* In2Ga4PSb5 [P3m1, No. 156]: PET-MAD-S 1.6 (machine-learned potential) volume 29.5 Å³ per atom
* RaMgPH [P3m1, No. 156]: SCAN+rVV10 electron effective mass 0.37 electron masses